DFT results

## a-In–Ga–Zn–O with cation ratio In:Ga:Zn = 4:2:3, In atom (bonded to 6 O; 3.87 Å from the defect) at an O vacancy holding one H (charge +1; as H on metal; the missing O was bonded to 1 In, 1 Ga and 2 Zn; nearest metals Zn at 1.8 Å, Zn at 2.1 Å, In at 2.5 Å, Ga at 2.9 Å and Zn at 3.4 Å)
LAK on r2SCAN geometries results
remark: such values missed their lab check, which had only other elements; a learned potential made the glass
quadrupole coupling C_Q of ¹¹⁵In: -154 MHz

## low-density a-InGaZnO4 (ρ = 4.75 g/cm³), In atom (bonded to 5 O at 2.09 to 2.22 Å) (the higher in coupling of 2 such), defect-free, quenched sample 2
r2SCAN with semicore states results
remark: such values missed their lab check, which had only other elements; a learned potential made the glass
quadrupole coupling C_Q of ¹¹⁵In: 195 MHz

## a-In–Ga–Zn–O with cation ratio In:Ga:Zn = 2:1:1, In atom (bonded to 6 O; 3.77 Å from the defect) at an O vacancy holding one H (charge +1; as H on metal; the missing O was bonded to 2 In and 1 Ga; nearest metals In at 2.1 Å, In at 2.1 Å, Ga at 2.8 Å, Zn at 3.7 Å and Ga at 3.9 Å)
LAK on r2SCAN geometries results
remark: such values missed their lab check, which had only other elements; a learned potential made the glass; includes a lasting rearrangement of the glass
quadrupole coupling C_Q of ¹¹⁵In: 151 MHz

## In2O3 with an amorphous structure, In atom (bonded to 5 O at 2.08 to 2.20 Å), defect-free, quenched sample 1
r2SCAN with semicore states results
remark: such values missed their lab check, which had only other elements; a learned potential made the glass
quadrupole coupling C_Q of ¹¹⁵In: 128 MHz

## amorphous indium-gallium oxide (3:1 In:Ga), In atom (bonded to 5 O at 2.07 to 2.29 Å), defect-free, quenched sample 4
r2SCAN results
remark: such values missed their lab check, which had only other elements; a learned potential made the glass
quadrupole coupling C_Q of ¹¹⁵In: 137 MHz
field-gradient asymmetry η: 0.74

## a-In–Ga–Zn–O with cation ratio In:Ga:Zn = 3:1:1, In atom (bonded to 5 O and 1 H; to 6 O without the defect; 2.37 Å from the defect) at an O vacancy holding one H (charge -1; as H on metal; the missing O was bonded to 3 In and 1 Ga; nearest metals Ga at 1.4 Å, In at 2.0 Å, In at 2.5 Å, In at 3.6 Å and Ga at 3.9 Å)
HSE06 on r2SCAN geometries results
remark: such values missed their lab check, which had only other elements; a learned potential made the glass; metals trap two of the electrons, and in HSE06 such forms are almost never as stable as charge +1
quadrupole coupling C_Q of ¹¹⁵In: -239 MHz

## a-In–Ga–Zn–O with cation ratio In:Ga:Zn = 5:1:6, In atom (bonded to 5 O at 2.08 to 2.18 Å), defect-free, quenched sample 2
r2SCAN results
remark: such values missed their lab check, which had only other elements; a learned potential made the glass
quadrupole coupling C_Q of ¹¹⁵In: 173 MHz
field-gradient asymmetry η: 0.08

## amorphous In-Ga-Zn oxide (In:Ga:Zn = 3:1:2), In atom (bonded to 5 O at 2.12 to 2.34 Å), defect-free, quenched sample 7
r2SCAN with semicore states results
remark: such values missed their lab check, which had only other elements; a learned potential made the glass
quadrupole coupling C_Q of ¹¹⁵In: 143 MHz

## a-In–Ga–Zn–O with cation ratio In:Ga:Zn = 1:1:4, In atom (bonded to 5 O; 2.80 Å from the defect) at interstitial H (charge -1; as a hydroxyl; nearest metals Zn at 2.5 Å, Zn at 2.6 Å, In at 2.7 Å, In at 2.8 Å and Zn at 2.9 Å)
HSE06 on r2SCAN geometries results
remark: such values missed their lab check, which had only other elements; a learned potential made the glass; it may ionize in a larger cell; metals trap two of the electrons, and in HSE06 such forms are almost never as stable as charge +1; the sign means little, as η is near 1
quadrupole coupling C_Q of ¹¹⁵In: -139 MHz

## amorphous indium-zinc oxide (1:3 In:Zn), In atom (bonded to 5 O; 2.78 Å from the defect) at interstitial H (charge +1; as a hydroxyl; nearest metals Zn at 2.2 Å, Zn at 2.3 Å, In at 2.7 Å, In at 2.8 Å and Zn at 2.9 Å)
LAK on r2SCAN geometries results
remark: such values missed their lab check, which had only other elements; a learned potential made the glass
quadrupole coupling C_Q of ¹¹⁵In: -218 MHz

## a-In–Ga–Zn–O with cation ratio In:Ga:Zn = 10:1:1, In atom (bonded to 6 O; to 5 O without the defect; 2.84 Å from the defect) at interstitial H (charge -1; as a hydroxyl; nearest metals In at 2.5 Å, In at 2.8 Å, In at 2.8 Å, Ga at 2.8 Å and Zn at 2.9 Å)
HSE06 on r2SCAN geometries results
remark: such values missed their lab check, which had only other elements; a learned potential made the glass; it may ionize in a larger cell; metals trap two of the electrons, and in HSE06 such forms are almost never as stable as charge +1; includes a lasting rearrangement of the glass
quadrupole coupling C_Q of ¹¹⁵In: -103 MHz

## a-In–Ga–Zn–O with cation ratio In:Ga:Zn = 4:1:1, In atom (with a share of the trapped electrons; neighbours O at 2.10, 2.15, 2.18 and 2.33 Å; nearest metal In at 3.04 Å; 5.82 Å from the defect) at interstitial H (charge -1; as a hydroxyl; nearest metals Ga at 2.4 Å, In at 2.6 Å, In at 2.7 Å, In at 2.8 Å and In at 3.2 Å)
LAK on r2SCAN geometries results
remark: such values missed their lab check, which had only other elements; a learned potential made the glass; metals trap two of the electrons, and in HSE06 such forms are almost never as stable as charge +1; includes a lasting rearrangement of the glass
quadrupole coupling C_Q of ¹¹⁵In: 278 MHz
field-gradient asymmetry η: 0.30

## a-In–Ga–Zn–O with cation ratio In:Ga:Zn = 5:1:3, In atom (bonded to 6 O at 2.13 to 2.34 Å), defect-free, quenched sample 1
r2SCAN with semicore states results
remark: such values missed their lab check, which had only other elements; a learned potential made the glass
quadrupole coupling C_Q of ¹¹⁵In: -188 MHz